Computed values

alpha-Si₃N₄, rhenium substitutional on silicon (Re_Si), Wyckoff position 6c, coordinated by 4 N at an average distance of 1.74 Å | DD-RSH-CAM (remark: spin-orbit coupling matters here, and is left out; less sure for a partly filled d or f shell) | (3−/4−) defect level below the bottom of the conduction band: 1.05 eV
interstitial O in amorphous InGaZnO4 of low density (5.53 g/cm³), at a site where it rests at charge 0 as a peroxide ion, with O bonded to Zn at 2.06 Å, Ga at 2.28 Å, In at 2.38 Å, and O bonded to Zn at 2.01 Å, In at 2.19 Å | HSE06 (remark: a learned potential made the glass; not checked against measurements, and a related check on crystals missed; the RPA puts such levels lower in energy; one site in one model) | (0/2−) defect level below the bottom of the conduction band: 0.87 eV
O₂ interstitial in amorphous Ga-Zn oxide with a cation ratio of Ga:Zn = 1:2, at a site beside a void where it rests at charge 0 as a triplet O₂ molecule, with O–Zn bonds of 2.46 Å and 2.36 Å | HSE06 (remark: a learned potential made the glass; not checked against measurements, and a related check on crystals missed; one site in one model) | (0/2−) defect level below the bottom of the conduction band: 0.94 eV | (0/−) defect level below the bottom of the conduction band: 1.21 eV | (−/2−) defect level below the bottom of the conduction band: 0.66 eV
self-trapped holes (a peroxide at charge +2) in amorphous Ga-Zn oxide (Ga:Zn = 1:5), on atoms within a few Å of an O site at the top of the valence band, originally bonded to Ga at 1.89 Å, Zn at 2.02 Å, Zn at 2.08 Å, Zn at 2.16 Å | HISS (remark: a learned potential made the glass; not checked against measurements, and a related check on crystals missed; a single hole may be bound too weakly; one site in one model; includes a lasting rearrangement of the glass; a lower form of another sort isn't counted) | (2+/+) defect level below the bottom of the conduction band: 0.87 eV | (+/0) defect level below the bottom of the conduction band: 2.79 eV | (2+/+) defect level above the top of the valence band: 2.59 eV | (+/0) defect level above the top of the valence band: 0.67 eV
oxygen interstitial defect in a-Ga-Zn-O, Ga/Zn = 2/1, at a site where it rests at charge 0 as a peroxide ion, with O bonded to Ga at 1.95 Å, Zn at 2.03 Å, Ga at 2.03 Å, and O bonded to Ga at 1.99 Å, Zn at 2.22 Å | HISS (remark: a learned potential made the glass; not checked against measurements, and a related check on crystals missed; a single hole may be bound too weakly; one site in one model; a lower form of another sort isn't counted) | (0/−) defect level below the bottom of the conduction band: 1.58 eV | (0/−) defect level above the top of the valence band: 2.54 eV
B-Nb₂O₅, interstitial tantalum atom (Taᵢ) | DD-RSH-CAM (remark: not converged with the cell's size; a lower state may be missing; spin-orbit coupling matters here, and is left out; less sure for a partly filled d or f shell; a charge may not be stable; the guest may have taken a host atom's site; this method missed its lab check) | (2+/+) defect level below the bottom of the conduction band: 0.67 eV
oxygen interstitial defect in a-In-Ga-O, In/Ga = 1/1, site whose relaxed q = 0 state is a peroxy group, bonds in Å: first O to Ga 1.91 and In 2.38, second O to In 2.12 and 2.13 | HSE06 (remark: a learned potential made the glass; not checked against measurements, and a related check on crystals missed; the RPA puts such levels lower in energy; one site in one model) | (0/2−) defect level below the bottom of the conduction band: 0.70 eV
hydrogen interstitial defect in a-In-Ti-O, In/Ti = 5/1, 155-atom supercell, sample 2 | HSE06 (relaxed in HSE06) (remark: a learned potential made the glass; not checked against measurements; the RPA puts such levels lower in energy) | position of the (+1/-1) defect level below the bottom of the conduction band (energetically most favourable site for each charge, hydride centres only at -1): -0.93 eV | energy of the conduction band minimum relative to the (+1/-1) transition level, between each charge state's most favourable site: -0.44 eV